| formula | space group | case | method | result |
|---|---|---|---|---|
| Mg1 S1 Se1 Zn1 | P3m1, #156 | +1.5% biaxial strain in the (0001) plane | TASK | CBM effective mass 0.25 m_e |
| ordered CdSe0.5Te0.5 | P3m1, #156 | +1.5% biaxial strain in the (0001) plane | r2SCAN meta-GGA | lowest optical-branch frequency at the BZ center (negative for an imaginary mode) 31.37 1/cm |